{"compound": "HfZrO4", "space_group": "Pc", "system": "C on O's site next to Ga on Hf's site, polar orthorhombic phase, Hf and Zr in alternate (001) planes, charge 0, spin 1/2, on the O site with 2 Hf and 1 Zr at a mean 2.11 Å, about C1 symmetry, nucleus: O with 1 Ga at 1.95 Å and 2 Zr at 2.02 to 2.10 Å, 2.96 Å from the atom with the most spin", "method": "DD-PBE0 on HSE06 geometries", "remark": "this charge is never the stable one", "¹⁷O hyperfine coupling (Axx + Ayy + Azz)/3 [MHz]": -7.86, "¹⁷O anisotropic hfi parameter (A∥ − a)/2 [MHz]": -2.69, "Voronoi atomic spin population ρ [electrons]": 0.018}